{"formula": "interstitial H in amorphous InGaZnO4", "case": "mean over 11 sites with 1 In + 2 Zn around the hydroxyl's O", "xc": "HSE", "remark": "a learned potential made the glass; not checked against measurements", "lowest barrier for a single proton hop to another O in the +1 charge state [eV]": 0.77}